Compound & Symmetry & Method & Magnetic moment per atom [μB/atom] \\
\hline
lucabindiite (As4ClKO6) & - & r2SCAN+rVV10 & 0.0 \\
KGdO2 & R-3m & r2SCAN & 0.0 \\
F3KO2Tl2 & Cmcm & PBE & 0.0 \\
Cs2PtAs2 & Cmcm & r2SCAN & 0.0 \\
ZrOSe & P213 & r2SCAN & 0.0 \\
NaLi4H5 & R-3m & r2SCAN & 0.0 \\
AgMg2Pd & Fm-3m & r2SCAN & 0.0 \\
Hf2Pb & I4/mmm & r2SCAN+rVV10 & 0.0 \\
lithium zinc thiophosphate & I-4 & r2SCAN+rVV10 & 0.0 \\
cesium lithium tungstate & P31c & r2SCAN & 0.0 \\
AuBaSi & Immm & r2SCAN & 0.0 \\
Ba2F6Ni & I4/mmm & r2SCAN+U & 0.0 \\